Computed values

Q: What does r²SCAN+rVV10 give for ordered CaBr₁.₅Cl₀.₅ (P3̄m1, no. 164)?
A: The layer thickness between outermost nuclei is 3.19 Å, the layer strain when freed is 0.0 %, the layer spacing in the crystal is 6.19 Å and the shortest contact between layers is 3.86 Å.

Task: estimate the r²SCAN+rVV10 result for FeNb₃Se₈S₂ (Pm, no. 6).
Answer: layer thickness between outermost nuclei 7.58 Å, layer spacing in the crystal 8.20 Å and shortest contact between layers 3.20 Å